Task: estimate the DFT-r2SCAN result for ZnAl₂Te₄ (I4̄, #82).
Answer: net magnetization 0.0 Bohr magnetons per atom

Task: estimate the r2SCAN+rVV10 result for CsKO (P213).
Answer: net magnetization 0.0 Bohr magnetons per atom

Task: estimate the DFT-r2SCAN result for Be2SeS (I-42d).
Answer: net magnetization 0.0 Bohr magnetons per atom

Task: estimate the r2SCAN+rVV10 result for SrPbS₂ (I4₁/amd, #141).
Answer: net magnetization 0.0 Bohr magnetons per atom